Simulation summary

Compound & System & Theory & Remark & a_iso(²⁷Al) [MHz] & ²⁷Al anisotropic hyperfine constant b (A∥ = a + 2b) [MHz] \\
\hline
w-AlN & Fe dopant on an Al site, charge 0, spin 5/2, about C3v symmetry, nucleus: Al with 4 N at 1.89 to 1.90 Å, 4.97 Å from the atom with the most spin & DFT-HSE06 & the isotropic part lacks core polarization & 0.27 & 0.20 \\
theta-Al2O3 & Al vacancy defect complexed with a N dopant on an O site, charge -2, spin 1, on the Al site with 4 O at a mean 1.77 Å and the O site with 3 Al at a mean 1.83 Å, about Cs symmetry, nucleus: Al with 6 O at 1.81 to 2.08 Å, part of the defect, 6.33 Å from the atom with the most spin & PBEsol on HSE06 geometries & the isotropic part lacks core polarization & -0.01 & 0.07 \\